Simulation summary

crystal & system & method & remark & local spin population from Voronoi analysis [electrons] & atomic p spin population ρ$_p$ (PAW sphere) [electrons] \\
\hline
c-silicon & C-vacancy complex (v$_\text{Si}$–C$_\text{Si}$), charge +1, spin 1/2, about C3v symmetry, nucleus: Si with 4 Si at 2.35 to 2.36 Å, 6.16 Å from the atom with the most spin, mean of 3 alike & HSE06 & sensitive to the k-mesh & 0.006 & 0.003 \\